Calculated properties

transition-state theory on r²SCAN+rVV10 gives one Ar atom in CaMgSi2O6 with an amorphous structure (at one cell's bottleneck, in a ring of 2 Mg, 4 Si and 6 O atoms, centred 1.27 Å from the nearest atom of the undisturbed glass, closest contact Ar to O 2.69 Å) (remark: not checked against measurements; a learned potential made the glass; bonds of the glass change; the top is approximate, as no saddle converged; uncertain by an order of magnitude or more; a real film may be far more permeable) a log10 of the permeability in mol/(m s Pa) (that cell's, dilute gas, 25 °C) of -51.4, a log10 of the permeability in mol/(m s Pa) (that cell's, dilute gas, 200 °C) of -37.5, a log10 of the permeability in mol/(m s Pa) (that cell's, dilute gas, 400 °C) of -30.5 and a log10 of the permeability in mol/(m s Pa) (that cell's, dilute gas, 900 °C) of -23.3. transition-state theory on r²SCAN+rVV10 gives one NH3 molecule in non-crystalline SiOₓ of composition x = 1.75 (Si40O70 cell) (at one cell's bottleneck, in a ring of 8 Si and 7 O atoms, centred 2.39 Å from the nearest atom of the undisturbed glass, closest contact H to O 1.98 Å) (remark: not checked against measurements; the glass is a bond-switching model; may hold only below about 10^3 Pa; uncertain by an order of magnitude or more; a real film may be far more permeable) a log10 of the permeability in mol/(m s Pa) (that cell's, dilute gas, 25 °C) of -20.5. transition-state theory on r²SCAN+rVV10 gives one HCl molecule in GeS2 with an amorphous structure (remark: not checked against measurements; a learned potential made the glass; may hold only below about 10^4 Pa; for the intact gas, which may also react with the glass; may be too low, as a cell with no path isn't counted; uncertain by an order of magnitude or more; a real film may be far more permeable; in some cells the top is approximate, as no saddle converged) a log10 of the permeability in mol/(m s Pa) (dilute gas, 25 °C, median over 4 cells) of -21.9. transition-state theory on r²SCAN+rVV10 gives one N2 molecule in amorphous MgSiO3 (at one cell's bottleneck, in a ring of 3 Mg, 3 Si and 6 O atoms, centred 1.86 Å from the nearest atom of the undisturbed glass, closest contact N to O 2.41 Å) (remark: not checked against measurements; a learned potential made the glass; bonds of the glass change; one of the path's saddles is unconfirmed, so the barrier may be too low; a lower path may be missing; uncertain by an order of magnitude or more; a real film may be far more permeable) a log10 of the permeability in mol/(m s Pa) (that cell's, dilute gas, 25 °C) of -75.7, a log10 of the permeability in mol/(m s Pa) (that cell's, dilute gas, 200 °C) of -53.4, a log10 of the permeability in mol/(m s Pa) (that cell's, dilute gas, 400 °C) of -42.0 and a log10 of the permeability in mol/(m s Pa) (that cell's, dilute gas, 900 °C) of -30.4.